## Ti6GaC (space group R-3), (11-20) face, 7.7 Å thick film
HISS results
E_vac − EF: 3.43 eV

## Ca4PdIn (space group C2/c), (010) face, 13.8 Å thick film
r2SCAN+rVV10 results
E_vac − EF: 3.06 eV

## Fe3Ir (space group Pmmn), (100) surface, 4.0 Å film
PBEsol+SOC results
E_vac − EF: 5.06 eV

## WCo5Al4 (space group P4/mmm), (110) face, 3.9 Å thick film
GGA-PBEsol results
E_vac − EF: 4.63 eV

## Sr2Ga3 (space group Fdd2), (100) face, 15.6 Å thick film
SG4 results
E_vac − EF: 2.43 eV

## AgSn (space group I4/m), (110) face, 15.0 Å thick film
HSE results
E_vac − EF: 4.27 eV

## TiTaNi2Si2 (space group Amm2), (010) surface, 3.9 Å film
MVS results
E_vac − EF: 4.60 eV

## Ru3Ir (space group P6_3/mmc), (0001) face, 8.6 Å thick film
r²SCAN results
E_vac − EF: 5.20 eV